Calculated properties

Na1 Sn1 Zn1 (No. 129) by PBE -> density 4.68 g cm⁻³, decomposition energy (negative if stable) 41 meV atom⁻¹, atomization energy per atom 1.91 eV atom⁻¹, N(E$_{F}$) 0.33 per eV per atom
S2 Se1 Zr1 (No. 6), temperature: 300 by r2SCAN+rVV10 -> κ$_{lat}$ along the highest-conductivity axis (T = 300 K, r2SCAN+rVV10) 5.4 W m⁻¹ K⁻¹, isotopically pure average lattice thermal conductivity at 300 K (r2SCAN, BTE) 3.00 W m⁻¹ K⁻¹, four-phonon scattering rate of heat-carrying phonons normalized to their total rate at 300 K (Boltzmann equation, r2SCAN functional) 15 %, phonon MFP at 50% of cumulative κ$_{L}$ at 300 K from the Boltzmann transport equation with r2SCAN 10.3 nm
Cu1 Li1 Sb1 (No. 216) by isotropic Eliashberg theory in r2SCAN -> r2SCAN-based critical temperature within the isotropic Migdal–Eliashberg formalism 0.0 K
XeCl2 (P42/mnm) by r2SCAN+D3 -> theoretical smallest direct gap 3.13 eV